compound	symmetry	case	functional	result
K$_2$TlInO$_2$Se$_2$	Pmm2	strained +1.2% in shear between [100] and [001]	GGA-PBEsol	nearest-neighbor distance averaged over all atoms 2.382 Å; shortest Se–X distance (X in the first shell) 2.582 Å; first-shell Se bond distance (max.) 2.641 Å
matlockite-type SrFBr	P4/nmm	-2% uniaxial strain along [110]	r²SCAN	average volume per atom 22.1 Å³ per atom
GeTa$_2$C$_2$Sn	P3m1	under biaxial strain of +0.5% in the (0001) plane	MACE-MPA-0 (machine-learned potential)	average volume per atom 16.9 Å³ per atom
In$_3$N$_2$As	I$\bar{4}$m2	-	PET-OMAD-S (machine-learned potential)	E$_f$ 0.07 eV atom⁻¹
BaSc$_2$TiO$_6$	R32	-	MACE-MPA-0 (machine-learned potential)	average volume per atom 13.7 Å³ per atom
Ag$_5$CuSn$_2$	Pmm2	under biaxial strain of -3% in the (100) plane	GGA-PBE	a 4.969 Å; cell parameter along the b axis 5.747 Å; cell parameter along the c axis 5.110 Å; ρ 9.563 g/cc; nearest-neighbor distance averaged over all atoms 2.851 Å; shortest Ag–X distance (X in the first shell) 2.807 Å
Co$_9$Ag	Amm2	-	GGA-PBE	E$_f$ 0.14 eV atom⁻¹
Zr$_5$TiN$_6$	Pmmm	-	optB88-vdW	DOS within ~0.4 eV of E$_F$ 0.355 states/eV per atom